DFT results

1. Li2MgSiSe4 (Pmn21): DFT (r2SCAN) volume 23.6 Å³/atom
2. tetragonal Li2NpF8 (I4/mmm, tetragonal): DFT (r2SCAN) volume 12.2 Å³/atom
3. Mg3In4Sn2 (C2/c): DFT (r2SCAN) volume 24.4 Å³/atom
4. orthorhombic ScZrNiCu (Amm2, orthorhombic): DFT (r2SCAN) volume 16.9 Å³/atom